Calculated properties

Q: What does PBEsol give for As1 Ga1 In1 Sb1 (Pmmn)?
A: The formation energy is 0.0 eV per atom.

Task: estimate the MS-PBEl result for In3CuAl3Ge2 (P-62m).
Answer: density of states within about 0.2 eV of the Fermi level 0.425 states/eV per atom

Task: estimate the r2SCAN result for Bi1 Co2 Mg1 O6 (R3) (P = 8 GPa).
Answer: calculated band gap 0.0 eV

Q: What does HSE06 give for Ca2 La1 Mg4 Si4 Y1 (C2/m)?
A: The volume is 23 Å³ per atom.